Computed values

According to HSE06 hybrid DFT, BaBi₂O₆ (112̄0) in P3̄1m, trigonal (film thickness 5.6 Å) has an EA of 5.37 eV.
According to MGGAC, a two-dimensional (2D) nanosheet of cobalt trichloride (CoCl₃) in P3̄1m, trigonal (4 layers thick) has an EA of 5.54 eV.
At the DFT-LDA level, CGe₃Si₂ (100) in I4̄m2, tetragonal (7.4 Å film with H-terminated surfaces) shows an EA of 3.82 eV.
At the r2SCAN+rVV10 level, a sheet of Pb5S2I6 in C2/m (2 layers) shows an EA of 3.86 eV.
At the PBEsol+D3(BJ) level, the (001) surface of MgZnS2 in Pnma (20.6 Å film) shows an EA of 3.64 eV.
According to SCAN, GaI₅Na₄ (100) in C2/m, monoclinic (film thickness 13.1 Å) has an EA of 1.96 eV.
At the r2SCAN meta-GGA level, Sb at the Te position (Sb_{Te}) in a sheet of ordered MoS₀.₅SeTe₀.₅ (25% Sb substitution) (remark: doubtful) shows an EA of 5.23 eV.
At the HSEsol level, the (110) surface of SrPo in Fm-3m (11.9 Å film) shows an EA of 2.78 eV.
At the HSE06 hybrid DFT level, Ca₅MnP₄ (010) in Cm, monoclinic (film thickness 4.0 Å) (remark: not the ground state) shows an EA of 2.15 eV.
According to HSE06 hybrid DFT, Br₅Fr₂NbSe (100) in I4mm, tetragonal (film thickness 7.6 Å) has an EA of 4.12 eV.
At the r2SCAN+rVV10 level, BiFO₂Pb (100) in P2₁/m, monoclinic (film thickness 12.3 Å) shows an EA of 2.47 eV.
At the DFT-LDA level, a sheet of SnI2 in C2/m (2 layers) shows an EA of 4.20 eV.